- amorphous Al2O3 with 7.2 OH per nm², N atom (in a molecule with no bond to the surface; bonded to 3 Si) of intact adsorbed trisilylamine, coverage 0.90 per nm²: r2SCAN on r2SCAN+rVV10 geometries (remark: one small patch, and a learned potential made the glass; the surface is metastable, as it has a lower form) atoms-in-molecules (AIM) charge on N in the ground state -2.30 e, Bader charge of N with the core hole (hole charge included) -1.72 e, Bader electrons gained by the adsorbate upon core-hole creation (overestimates the charge transfer) 0.09
- clean (100)-oriented TiN surface, N atom (bonded to 2 C and Si, and to Ti of the surface) of intact adsorbed SiH3(NMe2), surface concentration Γ = 0.86 nm⁻²: r2SCAN on r2SCAN+rVV10 geometries (remark: the hole is probably overscreened in this small cell) Bader charge of N with the core hole (hole charge included) -1.32 e, Bader electrons gained by the adsorbate upon core-hole creation (overestimates the charge transfer) 0.47
- uncovered (111) face of copper, N atom (bonded to 2 C and As; one of 2 alike) of intact adsorbed As(NMe2)3, surface concentration Γ = 1.14 nm⁻²: r2SCAN on r2SCAN+rVV10 geometries (remark: the hole is probably overscreened in this small cell) Bader charge of N with the core hole (hole charge included) -1.17 e, Bader electrons gained by the adsorbate upon core-hole creation (overestimates the charge transfer) 0.62